Calculated properties

compound, method, remark, valence offset (film less substrate) [eV], conduction offset (film less substrate) [eV], experiment
"MgSiAs₂ (101) (I-42d)/AgAlS₂ (101) (I-42d), fit 3", DFT-HSE06, this method missed its lab check, 0.54, -0.90, -
LiI (100) (Fm-3m)/InGaO₃ (11-20) (P6₃/mmc), r2SCAN+rVV10 with HSE06 band edges, -, 1.34, 3.01, -
I41/amd HfSiO4(110) on Fdd2 Ba3P4(100), r2SCAN+rVV10 with HSE06 band edges, -, -4.32, 1.90, -
"AlInAs₂ (001) (P-4m2) [zincblende (100)]/MgSiAs₂ (001) (I-42d), fit 2", r2SCAN+rVV10, not checked against measurements, 0.12, -0.20, -
CrN (100) (Fm-3m)/Al₂O₃ (100) (C2/m), r2SCAN+rVV10 with HSE06 band edges, -, 3.51, -1.51, -
HgCdTe₂ (001) (P-4m2) [zincblende (100)]/BaTiO₃ (100) (P4mm), r2SCAN+rVV10 with HSE06 band edges, -, 2.44, -0.41, -
P-4m2 AlGaAs2(100) [zincblende (110)] on P-4m2 InGaP2(100) [zincblende (110)], r2SCAN+rVV10, not checked against measurements, 0.08, 0.07, -
I-42d SiO2(110) on P63mc ZnO(10-10), r2SCAN+rVV10 with HSE06 band edges, -, -2.22, 3.09, -
HfO₂ (001) (P4₂/nmc)/IrF₃ (10-14) (R-3c), r2SCAN+rVV10 with HSE06 band edges, -, -2.00, 1.08, -
XeF₄ (100) (P2₁/c)/Si₃N₄ (11-20) (P6₃/m), r2SCAN+rVV10 with HSE06 band edges, -, -1.36, -2.51, -
NbRuSb (110) (F-43m)/KSmS₂ (10-14) (R-3m), r2SCAN+rVV10 with HSE06 band edges, 4f levels left out, 1.67, -0.43, -
ScCl₃ (0001) (R-3)/BaMg₂Sb₂ (0001) (P-3m1), r2SCAN+rVV10 with HSE06 band edges, -, -4.53, -0.54, -
SnO (001) (P4/nmm)/Mg₃P₂ (100) (Ia-3), r2SCAN+rVV10 with HSE06 band edges, -, 1.69, -0.30, -
I-42d MgGeAs2(110) on P-4m2 AlInP2(100) [zincblende (110)], r2SCAN+rVV10, not checked against measurements, 0.27, -0.32, -
Ca₂SnO₄ (010) (Pbam)/NaLuS₂ (0001) (R-3m), r2SCAN+rVV10 with HSE06 band edges, -, -1.03, 0.20, -
Si₃Ge (210) (P-4m2) [diamond structure (310)]/SrGeTeO₆ (11-20) (P312), r2SCAN+rVV10 with HSE06 band edges, -, 3.92, -0.51, -
MgTi₂O₅ (001) (Cmcm)/SiSe₂ (100) (Ibam), r2SCAN+rVV10 with HSE06 band edges, -, 0.16, 1.95, -
MgO (100) (Fm-3m)/InN (11-20) (P6₃mc), DFT-HSE06, this method missed its lab check, -0.72, 5.29, "the interface of MgO with InN: valence band offset = 1.59 eV (in size, MgO(111) on InN, photoemission), conduction band offset = 5.54 eV (in size, MgO(111) on InN, photoemission)"
AlGaN₂ (100) (Pmc2₁) [wurtzite (11-20)]/Cs₂PtC₂ (10-10) (P-3m1), r2SCAN+rVV10 with HSE06 band edges, -, -4.14, -1.26, -
"MgGeP₂ (001) (I-42d)/Si (100) (Fd-3m), fit 3", r2SCAN+rVV10 with dielectric-dependent hybrid r2SCAN band edges, this method missed its lab check, -0.35, 0.80, -
"ZnSnSb₂ (100) (I-42d)/CuAlTe₂ (001) (I-42d), fit 2", r2SCAN+rVV10 with dielectric-dependent hybrid r2SCAN band edges, not checked against measurements, 0.38, -1.54, -
SbI₃ (10-11) (R-3)/Sc₄C₃ (100) (I-43d), r2SCAN+rVV10 with HSE06 band edges, -, -2.00, -0.78, -
P3121 GeO2(10-10) on Cmce BaSiN2(010), r2SCAN+rVV10 with HSE06 band edges, -, -3.95, -2.65, -
Pnma CaSnO3(010) on Cmcm BaZnOS(010), r2SCAN+rVV10 with HSE06 band edges, -, -0.56, 0.27, -